Calculated properties

With PET-OMat-S+D3(BJ) (machine-learned potential), we obtain for trigonal ZrLi2N2 in P-3m1, No. 164 (under uniaxial strain of +3% in the [11-20] direction, other dimensions fixed) an elastic strain energy of 9.880 meV/atom and a uniaxial stress σ (positive in tension) of 10.39 GPa.

Calculations on a 2D sheet of SnZrTe4 (under an in-plane biaxial strain of +0.8%) with PET-OMat-S (machine-learned potential) yield an elastic strain energy of 0.872 meV/atom and an average in-plane stress (tensile positive) of 0.352 N/m.

With PET-OMat-S (machine-learned potential), we obtain for CsCl-type FeV (-1.5% biaxial strain parallel to (001)) an elastic strain energy of 2.432 meV/atom and an average in-plane stress (σxx + σyy)/2 (tensile > 0) of -2.302 GPa.

With SevenNet-l3i5 (machine-learned potential), we obtain for Zr3HfO8 in Pmm2 (-0.75% uniaxial strain along [100]) an elastic strain energy of 0.381 meV/atom and a uniaxial stress σ (positive in tension) of -1.419 GPa.

With PET-MAD-S 1.6 (machine-learned potential), we obtain for Ta3NbC4 in Pmmm (+1.5% uniaxial strain along [001], other dimensions held) an elastic strain energy of 3.114 meV/atom and a uniaxial stress σ (positive in tension) of 5.935 GPa.

Calculations on tetragonal SnCa6GeO2 in P4/mmm, No. 123 (-1.2% biaxial strain parallel to (001)) with DFT (PBEsol) yield an elastic strain energy of 2.649 meV/atom and an average in-plane stress (σxx + σyy)/2 (tensile > 0) of -1.738 GPa.

With PBE+D3, we obtain for GaAlN2 in P3m1 (+1% biaxial strain in the (11-20) plane) an elastic strain energy of 2.735 meV/atom and an average in-plane stress (σxx + σyy)/2 (tensile > 0) of 3.842 GPa.

With DFT (PBEsol), we obtain for trigonal ZnCd2SeTe2 in P3m1, No. 156 (+1.6% biaxial strain parallel to (10-10)) an elastic strain energy of 3.070 meV/atom and an average in-plane stress (σxx + σyy)/2 (tensile > 0) of 1.085 GPa.

With PET-OMat-S (machine-learned potential), we obtain for a 2D sheet of CdTeMoO6 (uniaxial ΔL/L0 = +3% along the in-plane direction orthogonal to a shortest lattice vector) an elastic strain energy of 0.350 meV/atom and a uniaxial membrane stress (negative in compression) of 1.126 N/m.

With DFT (PBEsol), we obtain for tetragonal PtLi2F6 in P4_2/mnm, No. 136 (+3% biaxial strain parallel to (001)) an elastic strain energy of 4.414 meV/atom and an average in-plane stress (σxx + σyy)/2 (tensile > 0) of 2.741 GPa.

With DFT (PBEsol), we obtain for Cd2Zn3S3Te2 in R3m (+0.5% biaxial strain in the (11-20) plane) an elastic strain energy of 0.210 meV/atom and an average in-plane stress (σxx + σyy)/2 (tensile > 0) of 0.414 GPa.

Calculations on Al2PAs in P-4m2 (+3.6% shear strain between [100] and [001]) with DFT-LDA yield an elastic strain energy of 5.072 meV/atom and a τ_shear of 2.137 GPa.

With PET-OMat-S (machine-learned potential), we obtain for monoclinic Sn2Ni3Ag2 in C2/m, No. 12 (under uniaxial strain of -1.5% in the [010] direction) an elastic strain energy of 0.826 meV/atom and a uniaxial stress σ (positive in tension) of -1.005 GPa.

With r2SCAN meta-GGA, we obtain for tetragonal LiSbSe2 in I4_1/amd, No. 141 (+1.5% biaxial strain parallel to (100), zero out-of-plane strain) an elastic strain energy of 3.464 meV/atom and an average in-plane stress (σxx + σyy)/2 (tensile > 0) of 1.610 GPa.

With DFT (PBEsol), we obtain for tetragonal CoPtFe6 in P4/mmm, No. 123 (+3% biaxial strain parallel to (110), zero out-of-plane strain) (remark: doubtful) an elastic strain energy of 27.87 meV/atom.

With DFT (PBEsol), we obtain for rhombohedral ordered Cd0.5Zn0.5Te in R3m, No. 160 (-3% biaxial strain parallel to (0001)) (remark: doubtful) an elastic strain energy of 15.47 meV/atom.